| Compound | Space group | Method | Theoretical gap in the Hubbard-I limit, where it is zero or a 4f level sets it [eV] |
|---|---|---|---|
| Ce₂Ru₂Sn | Cmmm | PBEsol with Hubbard-I f levels | 0.00 |